Computed values

According to r²SCAN+rVV10, cerium-doped Hf$_{0.5}$Zr$_{0.5}$O$_{2}$, antipolar orthorhombic phase (Pbca), dopant concentration 12.5% of cation sites (clamped to the polar phase's (001) plane at +2% biaxial strain, in its own lowest orientation, one quasi-random Hf14Zr14Ce4O64 cell) has an average Bader charge of Ce of 2.41 e, an average Bader charge of Hf of 2.73 e, an average Bader charge of Zr of 2.69 e and an average Bader charge of O of -1.34 e.